Within HSE06 on r²SCAN geometries, a Ga atom (bonded to 4 O; 3.76 Å from the defect) at an O vacancy holding two H (charge +2; as one H on metal and a hydroxyl; the missing O was bonded to 3 Ga; nearest metals Ga at 1.9 Å, Ga at 1.9 Å, Ga at 3.1 Å, Ga at 3.8 Å and Ga at 3.9 Å) in a-InGaO (In:Ga = 1:5) (remark: such values missed their lab check; a learned potential made the glass; the sign means little, as η is near 1) is found to have a nuclear quadrupole coupling constant C_Q of ⁷¹Ga of -18.9 MHz.